DFT results

Within MACE-MPA-0+D3(BJ) (machine-learned potential), a free-standing 2D crystal of Sn2S3Se [Pmc2_1, orthorhombic] (1 ML) is found to have a cleavage energy of 0.4 J/m2.
N replacing S in a sheet of WSSe (1 of 12 replaced) was studied in DFT-PBEsol, where its lattice constant a equals 3.201 Å, its lattice constant b equals 5.534 Å, its height between the outermost atoms equals 3.437 Å, its mean distance from the doped site to its 3 nearest neighbours equals 1.999 Å and its change in area per atom equals -0.463 %.